First-principles data

optB88-vdW on rev-vdW-DF2 geometries run on clean (100) facet of ZrN, ordered monolayer of the carboxylic acid C19H38O2 (R-COOH → RCOO* + ½ H2, R = octadecyl), 4.77 × 10¹⁴ molecules/cm², 1 per cell (remark: not checked against measurements; noisy by about 0.05 eV) finished: work function of the bare surface = 2.71 eV
rev-vdW-DF2 run on clean tantalum (110) surface, ordered monolayer of the amine C6H7N (R-NH2 → RNH2*, R = phenyl), 5.21 × 10¹⁴ molecules/cm², 2 per cell (remark: not checked against measurements) finished: work function of the bare surface = 5.01 eV
optB88-vdW on rev-vdW-DF2 geometries run on clean gold (111) surface, ordered monolayer of the carboxylic acid C13H10O2 (R-COOH → RCOO* + ½ H2, R = biphenyl-4-yl), 4.58 × 10¹⁴ molecules/cm², 2 per cell (remark: not checked against measurements; noisy by about 0.05 eV; without the herringbone reconstruction) finished: work function of the bare surface = 5.49 eV
BEEF-vdW on rev-vdW-DF2 geometries run on clean aluminum (111) surface, ordered monolayer of the sulfonic acid C10H5F17O3S (R-SO3H → RSO3* + ½ H2, R = 1H,1H,2H,2H-perfluorodecyl), 2.42 × 10¹⁴ molecules/cm², 1 per cell (remark: not checked against measurements) finished: work function of the bare surface = 4.29 eV
optB88-vdW on rev-vdW-DF2 geometries run on clean titanium (0001) surface, ordered monolayer of the phosphonic acid C8H19O3P (R-PO(OH)2 → RPO3H* + ½ H2, R = octyl), 3.85 × 10¹⁴ molecules/cm², 2 per cell (remark: not checked against measurements; r2SCAN+rVV10's magnetism here may be an artefact; noisy by about 0.05 eV) finished: work function of the bare surface = 4.58 eV
optB88-vdW on rev-vdW-DF2 geometries run on uncoated W2N(001) in the tetragonal β-Mo2N structure type, ordered monolayer of the thiol C10H5F17S (R-SH → RS* + ½ H2, R = 1H,1H,2H,2H-perfluorodecyl), 2.18 × 10¹⁴ molecules/cm², 2 per cell (remark: not checked against measurements; noisy by about 0.05 eV) finished: work function of the bare surface = 4.24 eV
optB88-vdW on rev-vdW-DF2 geometries run on clean cobalt (0001) surface, ordered monolayer of the alcohol C10H5F17O (R-OH → RO* + ½ H2, R = 1H,1H,2H,2H-perfluorodecyl), 2.72 × 10¹⁴ molecules/cm², 1 per cell (remark: not checked against measurements; noisy by about 0.05 eV) finished: work function of the bare surface = 5.23 eV
rev-vdW-DF2 run on clean tungsten (110) surface, ordered monolayer of the carboxylic acid C12H22O2 (R-COOH → RCOO* + ½ H2, R = undec-10-enyl), 3.54 × 10¹⁴ molecules/cm², 1 per cell (remark: not checked against measurements) finished: work function of the bare surface = 5.07 eV
optB88-vdW on rev-vdW-DF2 geometries run on clean (110) facet of RuAl, ordered monolayer of the phosphonic acid C11H23O3P (R-PO(OH)2 → RPO3H* + ½ H2, R = undec-10-enyl), 3.19 × 10¹⁴ molecules/cm², 2 per cell (remark: not checked against measurements; r2SCAN+rVV10's magnetism here may be an artefact; noisy by about 0.05 eV) finished: work function of the bare surface = 4.92 eV
r2SCAN+rVV10 on rev-vdW-DF2 geometries run on clean niobium (110) surface, ordered monolayer of the carboxylic acid C13H26O2 (R-COOH → RCOO* + ½ H2, R = dodecyl), 4.34 × 10¹⁴ molecules/cm², 1 per cell (remark: not checked against measurements) finished: work function of the bare surface = 4.67 eV
r2SCAN+rVV10 on rev-vdW-DF2 geometries run on bare RuO2(110), ordered monolayer of the thiol C8H18S (R-SH → RS* + H*, R = octyl, H* on a surface anion), 2.55 molecules per nm², 1 per cell (remark: not checked against measurements; r2SCAN+rVV10's magnetism here may be an artefact) finished: work function of the bare surface = 5.61 eV
optB88-vdW on rev-vdW-DF2 geometries run on bare Rh(111), ordered monolayer of the alcohol C18H38O (R-OH → RO* + ½ H2, R = octadecyl), 4.02 molecules per nm², 1 per cell (remark: not checked against measurements; noisy by about 0.05 eV) finished: work function of the bare surface = 5.46 eV
rev-vdW-DF2 run on clean iridium (111) surface, ordered monolayer of the phosphonic acid C6H7O3P (R-PO(OH)2 → RPO3* + H2, R = phenyl), 4.49 × 10¹⁴ molecules/cm², 2 per cell (remark: not checked against measurements) finished: work function of the bare surface = 5.79 eV
BEEF-vdW on rev-vdW-DF2 geometries run on clean silver (111) surface, ordered monolayer of the amine C8H19N (R-NH2 → RNH2*, R = octyl), 5.56 × 10¹⁴ molecules/cm², 2 per cell (remark: not checked against measurements) finished: work function of the bare surface = 4.65 eV
optB88-vdW on rev-vdW-DF2 geometries run on clean copper (100) surface, ordered monolayer of the phosphonic acid C11H26NO3P (R-PO(OH)2 → RPO3H* + ½ H2, R = 11-aminoundecyl), 5.26 × 10¹⁴ molecules/cm², 2 per cell (remark: not checked against measurements; noisy by about 0.05 eV) finished: work function of the bare surface = 4.83 eV
BEEF-vdW on rev-vdW-DF2 geometries run on unpassivated (001) face of β-Mo2N, ordered monolayer of the thiol C12H26S (R-SH → RS* + ½ H2, R = dodecyl), 5.54 × 10¹⁴ molecules/cm², 1 per cell (remark: not checked against measurements; r2SCAN+rVV10's magnetism here may be an artefact) finished: work function of the bare surface = 4.06 eV